The reaction Al(CH3)3(g) → Al(CH3)2* + CH3* (dissociative adsorption; Al(CH3)2 goes to the Sb atom and CH3 to the Al atom) at two bonded surface atoms (bare Al and bare Sb) on clean AlSb(110) surface (cell cross-section 1.61 nm² parallel to the surface) was studied in r2SCAN+rVV10, where its TS distance between the Al and Sb atoms that become bonded equals 2.63 Å, its TS distance between the C and Al atoms that become bonded equals 1.99 Å, its R(Al-C) in the transition-state geometry, bond broken equals 2.86 Å and its lower bound on the imaginary frequency of the transition state equals 40 cm-1.